Computed values

Within DFT (PBEsol), Zr2AgIn(110) (space group P4/mmm) (6.6 Å film) is found to have a calculated bandgap energy of 0.00 eV.

PdIn2(111) (space group Fm-3m) (14.7 Å film) was studied in DFT (r2SCAN), where its WF equals 4.16 eV.